Simulation summary

Within DFT-r2SCAN, NaBaSeF [P4/nmm, #129] (remark: without LO-TO splitting) is found to have a highest zone-center phonon frequency of 289 cm⁻¹.

Within Stillinger-Weber (force field), ordered Cd0.5Zn0.5S0.5Se0.5 [P3m1, #156] (-0.8% biaxial strain in the (0001) plane) (remark: without LO-TO splitting) is found to have a highest zone-center phonon frequency of 429 cm⁻¹.